Within optB86b-vdW on r2SCAN geometries, chromium diffusing by the vacancy mechanism in TiAl3 (space group I4/mmm) (from substitutional Cr on the Al sublattice plus an Al vacancy, the most stable pair having Cr on an Ti site) is found to have a magnetic moment of Cr (in the lowest state) of 1.72 μB.

Within optB86b-vdW on r2SCAN geometries, chromium diffusing by the vacancy mechanism in W2C (space group P-31m) (replacing tungsten, with a tungsten-site vacancy as its partner) is found to have a magnetic moment of Cr (in the lowest state) of 0.57 μB.